Calculated properties

Formula & Space group & System & Functional & Remark & Result \\
\hline
hexagonal CdS & - & arsenic on the sulfur site, under -0.8% of biaxial strain in the (0001) plane, 25% As & DFT-HSE06 & doubtful: the step to a band edge, which was taken from another method's bands, may not hold here & calculated occupied-unoccupied gap 0.000 eV \\
In2GaN3 & Cm & Pb substituting for Ga (site 2 of 2), 16.7% Pb & DFT-PBEsol & - & calculated occupied-unoccupied gap 0.000 eV \\
rhombohedral In2O3 & R3m & neutral vacant oxygen site (site 3 of 3), 35-atom cell & PBEsol+D3 & - & calculated occupied-unoccupied gap 0.000 eV \\
BaTiO3 & Cmm2 & N substituting for O (6-fold site), under +2.4% of biaxial strain in the (110) plane, 1 in 18 & HSE03 & - & calculated occupied-unoccupied gap 2.124 eV; net spin magnetization integrated over the cell 1 Bohr magnetons; largest on-site spin moment 0.638 Bohr magnetons \\
hexagonal ZnIn2S4 & P63mc & iron on the zinc site, 1 in 6 & PBE+D3(BJ) & doubtful: the moment doesn't fit the electron count, so bands are partly filled on this k-mesh & calculated occupied-unoccupied gap 0.000 eV \\
rhombohedral ordered In0.75Ga0.25As & R3m & lead on the gallium site, 1 in 4 & AM05 & - & calculated occupied-unoccupied gap 0.000 eV \\
monoclinic YSc3AlN5 & Cm & - & DFT (LDA) & - & calculated occupied-unoccupied gap 0.139 eV \\
InGaAsBi & R3m & neutral Bi-on-As antisite, 28-atom cell & DFT-PBEsol & - & calculated occupied-unoccupied gap 0.000 eV \\